Computed values

We ran rev-vdW-DF2 on the dissociation of adsorbed CH₂NH into adsorbed CH₂N and H on W(110) (remark: this method missed its lab check) and found that its activation barrier from the adsorbed reactant is 1.01 eV and its energy of the transition state relative to the gas-phase reactant is -1.81 eV.